{"formula": "orthorhombic Ta3GaC", "sg": "Cmcm, No. 63", "xc": "DFT (r2SCAN)", "lowest Γ-point phonon frequency excluding acoustic modes (imaginary reported as negative) [1/cm]": 93.90}
{"formula": "tetragonal IrPtNi2Si2", "sg": "P4mm, No. 99", "xc": "hybrid DFT (HSE06)", "lowest Γ-point phonon frequency excluding acoustic modes (imaginary reported as negative) [1/cm]": 102.7}